single Sn adatom on one-layer MoTe$_2$; DFT-PBEsol (remark: the same calculation in r2SCAN+rVV10 missed its lab check on barriers; the search for paths was incomplete; a saddle lies slightly off the traced path; assumes that the spin changes freely along the path; functionals disagree on its spin); hopping diffusion barrier in the easiest direction 0.030 eV
amorphous In-Ga mixed oxide with a molar In-to-Ga ratio of 1:2, Ga atom (bonded to 5 O; 2.95 Å from the defect) at an O vacancy with one H 3.4 Å away (charge +1; as H on metal; the missing O was bonded to 1 In and 3 Ga; the metals nearest to the vacant site are Ga at 1.8 Å, Ga at 2.0 Å, Ga at 2.2 Å, In at 2.7 Å and Ga at 3.3 Å); HSE06 on r2SCAN geometries (remark: such values missed their lab check; a learned potential made the glass); quadrupole coupling C_Q of ⁷¹Ga 11.6 MHz
gamma-indium monoselenide, Ar at an interstitial site; DD-RSH-CAM (remark: a lower state may be missing; a further charge may be stable; this method missed its lab check); only stable charge 0.00 e
aluminum nitride, W substitutional on Al, charge state 0, total spin 3/2, point group approx. Cs; DFT-HSE06 (remark: the ground state is unsure); net spin on all the Al atoms 0.37 electrons; net spin on all the N atoms 0.67 electrons; net spin on all the W atoms 1.96 electrons
bare Pd(111) substrate, ordered monolayer of the amine C12H27N (R-NH2 → RNH2*, R = dodecyl), molecules packed at 3.81 per nm², 1 to a cell; rev-vdW-DF2 (remark: r2SCAN+rVV10's magnetism here may be an artefact); number of gauche bonds in the tails 0 per cell; mean number of bonds to the surface 1 per molecule; bond length from the molecule's N to the surface's Pd 2.17 Å
aqueous-phase Si–Si bond scission by water (aided by NH$_3$) in the Si(SiH$_3$)$_2$F-SiH$_3$ cluster model of Si, 1 M etchant, 3 more waters treated explicitly, associative channel; LC-ωPBE-D3(BJ)/SMD//B3LYP-D4 (remark: this method missed its lab check); Gibbs energy of the reactant complex relative to the separated reactants (25 °C) 20.4 kJ/mol; Gibbs energy of the first transition state relative to the separated reactants (Si-O forms and H transfer, 25 °C) 24.1 kJ/mol; Gibbs energy of the first intermediate relative to the separated reactants (adduct, 25 °C) 16.6 kJ/mol; Gibbs energy of the second transition state relative to the separated reactants (Si-Si breaks, 25 °C) 57.2 kJ/mol; Gibbs energy of the second intermediate relative to the separated reactants (with the bond broken and a new group on the center, 25 °C) 58.8 kJ/mol; Gibbs energy of the product complex relative to the separated reactants (25 °C) -76.5 kJ/mol
gas-phase abstraction Mo(PhMe)2 + CH3 → Mo(cyclo[C(CH2)CHCHCHCHCH])(PhMe) + CH4; ωB97M-V//ωB97X-D3(BJ) (remark: this method missed its lab check on transition metals' reaction enthalpies); reaction enthalpy at 298 K -75.5 kJ/mol; Gibbs energy of reaction at 100 °C and 1 bar -78.9 kJ/mol; Gibbs energy of reaction at 200 °C and 1 bar -79.3 kJ/mol; Gibbs energy of reaction at 300 °C and 1 bar -79.6 kJ/mol; Gibbs energy of reaction at 400 °C and 1 bar -79.8 kJ/mol
dimerized Ge(100)-(2×1) surface with one H per dimer atom, after 18.8 O/nm² are adsorbed, reaction 1/2 O2(g) → O(surface), periodic surface cell, 1.28 nm² in area; rev-vdW-DF2//r2SCAN+rVV10 (remark: r2SCAN+rVV10 missed its lab check on metals; a rebuilt layer, which a real surface needn't reach); mean reaction energy (from zero up to this coverage) -2.57 eV; mean reaction energy (from 12.5 per nm² up to this coverage) -2.43 eV
the reaction Rh(CH2CHCH2)3* + O* → Rh(CH2CHCH2)2* + CH2CH(CH2)O* on Rh(211) precovered with 7.9 O per nm², 1.78 nm² cell; harmonic transition-state theory on RPBE//rev-vdW-DF2 (remark: the layer rearranges into a higher form than its reference, and a lower one may exist; the barrier may be far too high, as the path may not begin at the reactant's lowest pose; the surface itself rearranges; only an estimate, as no saddle converged; may be too fast, as any rise to the separated fragments isn't counted); log10 of the forward rate constant in s⁻¹ (200 °C, per site at unit coverages) -9.9; log10 of the forward rate constant in s⁻¹ (300 °C, per site at unit coverages) -5.7; log10 of the forward rate constant in s⁻¹ (400 °C, per site at unit coverages) -2.7
F at an O vacancy near the interface of SiO$_2$ with the polar faces of 4H-SiC, 2.6 Å into a-SiO$_2$ from interface 1, SiO$_2$/4H-SiC(0001) (Si face); DFT-HSE06 (remark: one site in one model; the passivant doesn't stay bonded at the defect); net spin moment (charge state -1) 0.00 μB; length of the F atom's shortest bond, to Si (charge state -1) 1.605 Å; intrinsic atomic orbital (IAO) charge of the F atom (charge state -1) -0.53 e
thermal ALD of W on W(110) from WCl5, then H2, doses: 10 Pa for 2 s then 100 Pa for 10 s, with 5 s purges; a mean-field microkinetic model on rev-vdW-DF2 (worse than guessing on published processes) (remark: this model missed its lab check; depends on steps whose barriers are unknown; the precursor may go on decomposing, so the real window may end far lower; the film may be impure; by-products leave only because the model's crowding weakens their binding); lowest temperature of the ALD window (scanned from 50 to 400 °C) 375 °C; highest temperature of the ALD window (scanned from 50 to 400 °C) 400 °C
amorphous In-Ga-Zn-O (In:Ga:Zn = 3:2:1), In atom (neighbours O at 2.08, 2.12, 2.12, 2.23 and 2.31 Å; nearest metal Ga at 3.03 Å; 2.24 Å from the defect) at an O vacancy (charge +2; the missing O was bonded to 1 In, 1 Ga and 1 Zn; nearest metals In at 2.2 Å, Ga at 2.5 Å, Zn at 2.7 Å, Zn at 2.7 Å and In at 3.5 Å); LAK ΔSCF on r2SCAN geometries (remark: not checked against measurements; a learned potential made the glass; without the cell's charged background, about 0.2 eV higher per unit of positive charge); core-level In 3d binding-energy shift (relative to its element's mean in the defect-free film) 0.72 eV
splitting of surface-bound SiHCl$_3$ into adsorbed SiHCl$_2$ and one chlorine adatom on the silicon-terminated (112) face of tetragonal MoSi$_2$ precovered with 6.5 bromine atoms per square nanometer, slab area 1.24 × 10⁻¹⁴ cm² per cell; optB88-vdW//rev-vdW-DF2 (remark: the same calculation in rev-vdW-DF2 missed its lab check on clean surfaces' barriers; the layer has a lower arrangement that the search missed; the barrier may be too high, as the path starts above the reactants' lowest state; the surface itself rearranges; counts from the reactant's rearranged layer; the top may be too high, as its layer is in a higher form than the reactant's; it binds differently on the clean surface); energy of the transition state less that on the clean surface, both relative to the gas 1.72 eV
water attack on the SiN_x model cluster SiF3-NHSi(OH)3 in the aqueous phase with rupture of the Si–N bond, 3 further explicit waters, in pure water, associative path; ωB97M-V/SMD//B3LYP-D4 (remark: this method missed its lab check); Gibbs energy of the product complex relative to the separated reactants (25 °C) -49.0 kJ/mol
amorphous In-Ga mixed oxide with a molar In-to-Ga ratio of 1:5, Ga atom (bonded to 4 O; 3.39 Å from the defect) at an O vacancy holding one H (charge -1; as H on metal; the missing O was bonded to 1 In and 2 Ga; nearest metals In at 1.8 Å, Ga at 2.0 Å, Ga at 2.2 Å, Ga at 3.3 Å and Ga at 3.5 Å); LAK on r2SCAN geometries (remark: such values missed their lab check; a learned potential made the glass; metals trap two of the electrons, and in HSE06 such forms are almost never as stable as charge +1); quadrupole coupling C_Q of ⁷¹Ga 22.3 MHz
reaction Hf(N(CH3)2)CpN* → Hf(N(CH3)2)(Cp)* + N* on Hf/N-terminated HfN(100); RPBE//rev-vdW-DF2 (remark: this method puts whole depositions too far uphill); reaction energy (each species adsorbed separately) 2.24 eV
wurtzite-structure AlN containing 16.7 at.% calcium and 16.7 at.% silicon relative to total cations, biaxially strained (+1%) (0001) film, single Al$_{32}$Ca$_8$Si$_8$N$_{48}$ SQS, coherent polarization reversal through the layered hexagonal phase; DFT-r2SCAN (remark: not checked against measurements); switching barrier 429.2 meV per formula unit; energy of the reversed state relative to the start, with the dopants left in place -6.7 meV per formula unit; spontaneous polarization (half the charge switched along c) 122.8 μC/cm²
rutile (titania), Ru substitutional on Ti, net magnetization 2 μB (q = 0), 1 μB (q = -1); DFT-r2SCAN (remark: depends on the cell's size; from an extrapolated curve; such barriers missed their lab check, and real ones can be far lower); classical capture barrier from the configuration-coordinate curves (electron capture at charge 0) 0.01 eV
Ge_i in amorphous AlN, 0 charge state, average over supercells; HSE06 on r2SCAN geometries (remark: not checked against measurements; a learned potential made the glass; a lower path may be missing); barrier to migrate 10 Å from its lowest site 4.38 eV
HfB2 (P6/mmm), Cr migration by the interstitial mechanism; PBEsol on r2SCAN geometries; magnetic moment of Cr (in the lowest state) 0.95 μB
2×1-reconstructed (100) face of silicon with each row consisting of identically oriented OH–Si–Si–H dimers, band of the bend of OH bonded to Si (mixed with the Si-O stretch of OH bonded to Si; motion of the slab's own bonds; one mode per cell) at the reacting site after the step O-H* + HfCl4 → O-HfCl3* + HCl, computational cell 1.2 nm² in area; r2SCAN+rVV10 (remark: not checked against measurements; the product may have lower forms); infrared intensity (per cell, field normal to the surface) 2.4 km/mol
amorphous In-Ga-Zn-O (In:Ga:Zn = 3:1:1), In atom (bonded to 6 O at 2.10 to 2.31 Å), pristine, quenched model 8; r2SCAN with semicore states (remark: such values missed their lab check, which had only other elements; a learned potential made the glass); quadrupole coupling C_Q of ¹¹⁵In -264 MHz
homogeneous gas reaction VCl$_4$ + CH$_3$ → VCl$_3$ + CH$_3$Cl (abstraction route); r2SCAN-D4//ωB97X-D3(BJ) (remark: the same calculation in ωB97M-V missed its lab check on activation energies; the saddle lies below the separated products); activation enthalpy at 298 K (from separated reactants, triplet path) -7.0 kJ/mol
bixbyite indium(III) oxide (Ia$\bar{3}$, No. 206), vacancy-N pair (Vac$_{\mathrm{In}}$–N$_{\mathrm{O}}$), charge 0, spin 1, on the In site with 6 O at a mean 2.19 Å, about C1 symmetry, nucleus: O with 4 In at 2.17 to 2.22 Å, 2.91 Å from the atom with the most spin; r2SCAN on HSE06 geometries (remark: in a test radical the isotropic part was over 25% off the all-electron value); isotropic ¹⁷O hyperfine coupling a -8.27 MHz; axial ¹⁷O hyperfine coupling b (A∥ = a + 2b) -1.65 MHz